Simulation summary

When substitutional niobium on the tungsten site (Nb_W) (next to 6 Te) in W₂Mo₂STe₇ (P3m1, no. 156) (1/6 substitution) is calculated with HSE, the calculated largest energy gap near the Fermi level is 0.328 eV and the calculated energy gap between occupied and unoccupied states is 0.000 eV. When a (010) slab of Ti₅V₃C₂N₂ (Cm, no. 8) (6.8 Å thick) is calculated with r²SCAN, the surface energy per unit area is 2.5 J m-2. When a (101̄0) slab of Cd₂ZnSe₃ (P31m, no. 157) (12.6 Å thick) is calculated with PET-OMAD-S (machine-learned potential), the surface energy per unit area is 0.3 J m-2. We ran SCAN+rVV10 on an ultrathin sheet of Hf₂NbTe₂ (I4/mmm, no. 139) (1-layer) (remark: doubtful: it includes the strain energy of another functional's geometry) and found that its E_form is -0.6 eV atom⁻¹. We ran WC on BaSr (P3̄m1, no. 164) and found that its DOS near EF (about ±0.2 eV) is 1.627 states/eV per atom and its Fermi-surface average of vF is 1.910 10⁵ m/s. When a (100) slab of Li₂TlMnBr₆ (P1̄, no. 2) (15.6 Å thick) is calculated with GGA-PBEsol (remark: doubtful: the cells may differ in a second way, such as a distortion that only some of them made, so their differences needn't come from the stated change), the conduction band minimum below the vacuum level is 5.9 eV. We ran GGA-PBEsol on K2Cd2STeSe (Cm) and found that its polycrystalline transverse sound velocity is 1.410 km/s and its Debye temperature from elastic constants is 149.9 K. When Ge substituting for As in AsP (P21/m) (1 in 16) is calculated with rVV10, the a is 4.395 Å, the unit cell dimension b is 3.498 Å, the lattice parameter c is 6.102 Å, the mean distance between the dopant and its 3 nearest neighbours is 2.529 Å and the volume change per atom is -0.701 %. When the (010) surface of CuGe2As3 (Cc) (17.8 Å film) is calculated with r²SCAN+D3(BJ)-ATM+SOC (remark: doubtful: it includes the strain energy of another functional's geometry), the surface energy per unit area is 0.9 J m-2. We ran vdW-DF-cx+U on substitutional silver on the lead site (Ag_Pb) (site 2 of 3) in Pb₃TiO₅ (P2₁, no. 4) (16.7% Ag doping) (remark: doubtful: the moment doesn't fit the electron count, so bands are partly filled on this k-mesh) and found that its total spin magnetic moment of the cell is 0.876 Bohr magnetons and its largest atomic spin magnetic moment is 0.341 Bohr magnetons. When a (100) slab of D022 niobium trialuminide (I4/mmm, no. 139) (5.7 Å thick) is calculated with vdW-DF-cx, the DOS near EF (about ±0.2 eV) is 0.675 states/eV per atom. We ran HISS+SOC on a (101̄0) slab of Ca₃PtAl₃Sn₂ (P6̄2m, no. 189) (12.5 Å thick) and found that its vacuum work function is 3.4 eV. We ran HSE on a neutral vacancy on the selenium sublattice (V_Se) (site 3 of 3) in a sheet of HfSnSSe₃ (24-atom simulation cell) (remark: doubtful) and found that its VBM depth below vacuum is 6.2 eV. When a neutral vacancy on the gold sublattice (V_Au) in BaCaMgAu₂ (I4̄m2, no. 119) (25-atom simulation cell) is calculated with HISS, the DOS near EF (about ±0.4 eV) is 0.522 states/eV per atom. When ThOsSi3 (I4mm) is calculated with r²SCAN, the a is 4.242 Å, the lattice parameter c is 9.952 Å, the calculated density is 9.393 g cm⁻³, the mean NN distance is 2.510 Å and the shortest interatomic distance is 2.353 Å. When the (100) surface of Ru2ZnO6 (P42/mnm) (9.1 Å film) is calculated with HSE12s (remark: doubtful: the run may have ended in a false, metastable or unconverged electronic or spin state), the calculated E_gap is 0.0 eV. When substitutional cobalt on the rhodium site (Co_Rh) in Hf₂Ti₃Rh (R3̄m, no. 166) (1/4 substitution) is calculated with HSE, the ΔE_sub is 1.9 eV. We ran HISS on the (11-20) surface of YMnC2 (P63/mmc) (6.7 Å film) (remark: doubtful) and found that its vacuum work function is 2.4 eV. When Sc6PtS2 (P-62m) is calculated with GGA-PBEsol, the elastic stiffness constant C33 is 128.7 GPa, the elastic stiffness constant C44 is 64.44 GPa, the VRH Poisson's ratio is 0.308, the speed of sound (longitudinal, polycrystalline) is 5.249 km/s, the polycrystalline transverse sound velocity is 2.765 km/s and the Debye temperature from elastic constants is 348.8 K. We ran HSE on Ag₂TlAlS₄ (I4̄, no. 82) and found that its calculated E_gap is 1.7 eV. We ran r²SCAN+D3(BJ) on substitutional tantalum on the titanium site (Ta_Ti) in ZrTiSe₄ (P2/m, no. 10) (1/4 substitution) and found that its DOS near EF (about ±0.4 eV) is 0.332 states/eV per atom. We ran HSE on a neutral vacancy on the niobium sublattice (V_Nb) (site 1 of 2) in a sheet of SnTiNb₂S₈ (36-atom cell, chemical potentials of the pure elements) (remark: doubtful: it includes the strain energy of another functional's geometry) and found that its defect formation energy is 3.8 eV. When TaCo₃ (I4/mmm, no. 139) is calculated with HSE, the DOS near EF (about ±0.2 eV) is 0.422 states/eV per atom. When the (001) surface of LaPdIn2 (Cmcm) (11.2 Å film) is calculated with HSE, the calculated E_gap is 0.0 eV. We ran PET-OMAD-S (machine-learned potential) on Ag₃CuIn (Pnma, no. 62) and found that its Voigt–Reuss–Hill shear modulus is 20.01 GPa, its polycrystalline Young's modulus (Hill) is 56.35 GPa, its VRH Poisson's ratio is 0.408, its speed of sound (longitudinal, polycrystalline) is 3.575 km/s, its polycrystalline transverse sound velocity is 1.407 km/s and its Debye temperature from elastic constants is 186.5 K. We ran GGA-PBEsol on Be₆Mn₈Si₆O₂₄SeS (P23, no. 195) (remark: not the ground state) and found that its speed of sound (longitudinal, polycrystalline) is 7.288 km/s, its polycrystalline transverse sound velocity is 3.564 km/s and its Debye temperature from elastic constants is 516.0 K. We ran r²SCAN+SOC on a neutral silver-on-copper antisite (Ag_Cu) in Sc₄Pt₂AgCu (R3̄m, no. 166) (32-atom cell, chemical potentials of the pure elements) (remark: doubtful: it includes the strain energy of another functional's geometry) and found that its defect formation energy is 0.1 eV. When a (110) slab of BaPt₂Sb₂ (C2/m, no. 12) (4.8 Å thick) is calculated with HSE03, the calculated E_gap is 0.0 eV. Experimentally, bulk BaPt2Sb2 (monoclinic variant of CaBe2Ge2 type, C2/m) has a band gap of 0 eV (a metal, no gap). When a neutral phosphorus-on-boron antisite (P_B) in LaCo₂BP (I4mm, no. 107) (25-atom simulation cell) is calculated with r²SCAN-L, the DOS near EF (about ±0.4 eV) is 0.678 states/eV per atom. When a (010) slab of Ba₂PtSi (Amm2, no. 38) (10.1 Å thick) is calculated with HSE, the calculated E_gap is 0.0 eV. When a (111) slab of L12 Pt₃Sn (Pm3̄m, no. 221) (9.3 Å thick) is calculated with HSE, the calculated E_gap is 0.0 eV. When a neutral germanium-on-palladium antisite (Ge_Pd) (next to 2 Ge and 10 Pd) in Pd₈Ge (I4/mmm, no. 139) (27-atom simulation cell) is calculated with r²SCAN, the mean outward relaxation of the nearest neighbours around the defect is -0.028 Å and the greatest distance moved by any host atom is 0.381 Å.